{"compound": "Ag2AlInMgSr", "space_group": "No. 12", "method": "AM05", "remark": "doubtful: it includes the strain energy of another functional's geometry", "mixing energy relative to SrMgAg2In2 and SrMgAg2Al2 in the P-3m1 structure [meV per atom]": -0.248}